α-cristobalite SiO$_{2}$(101) with 4.9 single Si-OH groups per nm², reaction Hf-O-H* + ZrCl4 → Hf-O-ZrCl3* + HCl (next cycle's ligand exchange; following O-H* + HfCl4 → O-HfCl3* + HCl and then O-HfCl3* + H2O → O-HfCl2(OH)* + HCl and then O-HfCl2(OH)* + H2O → O-HfCl(OH)2* + HCl and then O-HfCl(OH)2* + H2O → O-Hf(OH)3* + HCl; the grafted Hf is bonded to one O and one OH of the surface), periodic surface cell, 1.63 nm²
functional: transition-state theory on RPBE//r²SCAN+rVV10
remark: r2SCAN+rVV10 missed its lab check on barriers; a lower path may exist
log10 of the rate coefficient in s⁻¹ for crossing the barrier out of the adsorbed state at 100 °C: -1.3
log10 of the rate coefficient in s⁻¹ for crossing the barrier out of the adsorbed state at 200 °C: 1.7
log10 of the rate coefficient in s⁻¹ for crossing the barrier out of the adsorbed state at 300 °C: 3.6
log10 of the rate coefficient in s⁻¹ for crossing the barrier out of the adsorbed state at 400 °C: 5.0

H-terminated Ge(100)-(2×1) with one H per dimer atom, reaction Ge-H* + ZnEt2 → Ge-Et* + ZnHEt (ligand's swap with surface hydrogen), periodic surface cell, 1.28 nm²
functional: transition-state theory on ωB97M-V//r²SCAN+rVV10 with a CCSD(T) cluster correction
remark: not checked against measurements
log10 of the rate coefficient in s⁻¹ for crossing the barrier out of the adsorbed state at 100 °C: -10.0
log10 of the rate coefficient in s⁻¹ for crossing the barrier out of the adsorbed state at 200 °C: -5.3
log10 of the rate coefficient in s⁻¹ for crossing the barrier out of the adsorbed state at 300 °C: -2.3
log10 of the rate coefficient in s⁻¹ for crossing the barrier out of the adsorbed state at 400 °C: -0.1

amorphous Si3N4 with 4.3 NH2 and 4.3 NH per nm², etch step (*N)2(*NH)Si(NH2) + HF(g) + NH3(g) → (*N)2(*NH)SiF + NH3(g) + NH3(g) (HF replacing NH2, with NH3 as the proton's relay), at the Si that starts bonded to N at 1.71, N at 1.71, N at 1.81 and N at 1.85 Å, whose 1.71 Å bond breaks, 1.16 nm² cell
functional: transition-state theory on HSE06-D3(BJ)//r²SCAN+rVV10
remark: r2SCAN+rVV10 missed its lab check on barriers; a proton is already shared or passed in the adsorbed state; its edge-sharing tetrahedra may be unusually reactive; one patch of a glass that a learned potential made; one site of one small amorphous model; the surface is metastable, as it has a lower form
common logarithm of the rate coefficient in s⁻¹ for crossing the barrier from the adsorbed state at 25 °C: -8.9
common logarithm of the rate coefficient in s⁻¹ for crossing the barrier from the adsorbed state at 250 °C: 0.8
common logarithm of the rate coefficient in s⁻¹ for crossing the barrier from the adsorbed state at 600 °C: 6.0

unpassivated Rh(111) surface, reaction OMe* → H2C=O* + H* (ligand's decomposition on a metal; following MeOH → OMe* + H), periodic surface cell, 0.99 nm²
functional: transition-state theory on r²SCAN+rVV10
remark: r2SCAN+rVV10's magnetism here may be an artefact
log10 of k in 1/s for the activated step at a temperature of 100 °C: 6.7
log10 of k in 1/s for the activated step at a temperature of 200 °C: 8.0
log10 of k in 1/s for the activated step at a temperature of 300 °C: 8.8
log10 of k in 1/s for the activated step at a temperature of 400 °C: 9.4

otherwise clean GaSb(110), reaction C2H5* → H* + C2H4(g) (β-hydride elimination; the group's β H atom goes to a surface Sb atom that is three or more bonds from its site) at two bonded surface atoms (Ga-C2H5 and bare Sb), 1.58 nm² cell
functional: transition-state theory on r²SCAN+rVV10
remark: not checked against measurements; the products lie above the transition state
log10 of k in 1/s for the activated step at a temperature of 400 °C: 0.1
log10 of k in 1/s for the activated step at a temperature of 550 °C: 2.4
log10 of k in 1/s for the activated step at a temperature of 700 °C: 4.0

hydroxylated α-Al$_{2}$O$_{3}$(0001) surface with 15.3 nm⁻² of bridging OH, reaction O-H* + O-Al(OiPr)2* → (O)2Al(OiPr)* + iPrOH (later ligand exchange; following O-H* + Al(OiPr)3 → O-Al(OiPr)2* + iPrOH; the grafted Al is bonded to one O and two OH of the surface), slab area 1.37 nm² per cell
functional: transition-state theory on rev-vdW-DF2//r²SCAN+rVV10
remark: r2SCAN+rVV10 missed its lab check on barriers; the products lie above the transition state
decimal log of the per-second rate constant for surmounting the reaction barrier at 100 °C: 9.0
decimal log of the per-second rate constant for surmounting the reaction barrier at 200 °C: 9.8
decimal log of the per-second rate constant for surmounting the reaction barrier at 300 °C: 10.3
decimal log of the per-second rate constant for surmounting the reaction barrier at 400 °C: 10.7

(2×1)-reconstructed Si(001) slab with the remaining surface sites capped by H atoms, reaction CH3* + H* → CH4(g) (recombinative desorption) at facing atoms of two dimer rows (Si-CH3 and Si-H), slab area 2.36 nm² per cell
functional: transition-state theory on rev-vdW-DF2//r²SCAN+rVV10
remark: r2SCAN+rVV10 missed its lab check on barriers
decimal log of the per-second rate constant for surmounting the reaction barrier at 400 °C: -6.8
decimal log of the per-second rate constant for surmounting the reaction barrier at 600 °C: -2.3
decimal log of the per-second rate constant for surmounting the reaction barrier at 800 °C: 0.5
decimal log of the per-second rate constant for surmounting the reaction barrier at 1000 °C: 2.4

OH-terminated anatase TiO$_{2}$(001) with 4.7 terminal OH groups per nm², reaction O-H* + O-TiF3* → (O)2TiF2* + HF (later ligand exchange; following O-H* + TiF4 → O-TiF3* + HF; the grafted Ti is bonded to one O and one OH of the surface), periodic surface cell, 1.28 nm²
functional: transition-state theory on RPBE//r²SCAN+rVV10
remark: r2SCAN+rVV10 missed its lab check on barriers
log10 of k in 1/s for the activated step at a temperature of 100 °C: 7.1
log10 of k in 1/s for the activated step at a temperature of 200 °C: 8.4
log10 of k in 1/s for the activated step at a temperature of 300 °C: 9.2
log10 of k in 1/s for the activated step at a temperature of 400 °C: 9.8